Calculated properties

formula	symmetry	case	method	remark	E$_{surf}$ [J m-2]
Rh2Pd13	P-1	(001) surface, 7.6 Å film	HISS	doubtful: it includes the strain energy of another functional's geometry	1.79
MgRh3In2	P-3m1	(10-10) surface, 3.9 Å film	DFT-PBEsol	-	1.95
Sc$_{2}$Cu$_{2}$Bi intermetallic	P4/mbm, tetragonal	(101) surface, 10.0 Å thick film	DFT-PBEsol	-	1.33
(100) SrNi$_{2}$Si$_{2}$N surface	I4/mmm, tetragonal	3.8 Å thick film	vdW-DF2	doubtful: it includes the strain energy of another functional's geometry	1.10
NbRh2Zn	I4/mmm	(100) surface, 6.1 Å film	optB88-vdW	doubtful: it includes the strain energy of another functional's geometry	2.36
magnesium lead tin selenide (MgPbSnSe$_{3}$)	P3m1, trigonal	(11$\bar{2}$0) surface, 8.3 Å thick film	DFT (LDA)	doubtful: it includes the strain energy of another functional's geometry	0.55
Hf5TaRu6	Immm	(001) surface, 20.3 Å film	DFT-r2SCAN	-	2.24
copper chromium sulfide (CuCrS$_{2}$)	R3m, rhombohedral	(11$\bar{2}$0) surface, 3.5 Å thick film	WC	doubtful: it includes the strain energy of another functional's geometry	0.66
barium silver oxide (Ba$_{2}$AgO$_{4}$)	I4/mmm, tetragonal	(001) surface, 12.9 Å thick film	DFT-HSE06	doubtful: it includes the strain energy of another functional's geometry	0.44
Pb6Se5	C2/m	(010) surface, 6.3 Å film	MACE-MPA-0 (machine-learned potential)	-	0.38
indium aluminum fluoride (In$_{2}$AlF$_{6}$)	C2/m, monoclinic	(010) surface, 7.2 Å thick film	DFT (LDA)	doubtful: it includes the strain energy of another functional's geometry	0.35
CaMgAgGa intermetallic	F$\bar{4}$3m, cubic	(110) surface, 7.3 Å thick film	PET-OMAD-S (machine-learned potential)	-	0.69
nickel boride (Ni$_{2}$B)	Pnma, orthorhombic	(001) surface, 6.2 Å thick film	HSE12	doubtful: it includes the strain energy of another functional's geometry	2.12
Ta$_{3}$W$_{4}$Mo intermetallic	P4/mmm, tetragonal	(110) surface, 9.0 Å thick film	PET-OMAD-S (machine-learned potential)	-	3.16
zirconium tantalum carbide (Zr$_{3}$Ta$_{2}$C$_{5}$)	C2/m, monoclinic	(100) surface, 14.0 Å thick film	DFT-HSE06	doubtful: it includes the strain energy of another functional's geometry	4.44
HfRhPtIn intermetallic	I$\bar{4}$m2, tetragonal	(100) surface, 8.4 Å thick film	DFT-r2SCAN	-	1.73
CaMoO4	I41/amd	(110) surface, 7.8 Å film	MS1	doubtful: it includes the strain energy of another functional's geometry	0.51
cobalt platinum telluride (Co$_{2}$PtTe$_{6}$)	P$\bar{3}$1m, trigonal	(10$\bar{1}$0) surface, 11.6 Å thick film	DFT-r2SCAN	-	0.77
CaPdIn2	Cmcm	(001) surface, 7.7 Å film	DFT-HSE06	doubtful: it includes the strain energy of another functional's geometry	1.08
(010) SrAuSbTe$_{3}$ surface	P2$_{1}$/m, monoclinic	4.4 Å thick film	DFT-PBEsol	-	0.35
gallium oxide (GaO)	Immm, orthorhombic	(010) surface, 7.9 Å thick film	DFT-PBEsol	-	0.55
barium platinum boride (BaPt$_{4}$B$_{4}$)	I4/m, tetragonal	(001) surface, 7.0 Å thick film	rev-vdW-DF2	doubtful: it includes the strain energy of another functional's geometry	1.53
Ag$_{2}$CuAl$_{4}$ intermetallic	Imm2, orthorhombic	(010) surface, 9.6 Å thick film	mBEEF	doubtful: it includes the strain energy of another functional's geometry	1.01
(100) Sr$_{2}$Cu$_{2}$ZnO$_{2}$S$_{2}$ surface	I4/mmm, tetragonal	7.9 Å thick film	SevenNet-0 (machine-learned potential)	-	0.61